Calculated properties

TiGe2 (Cmcm) by DFT-r2SCAN → colour CIELAB (L*) 78, colour CIELAB (a*) 2, colour CIELAB (b*) -2, colour CIELAB (C*) 3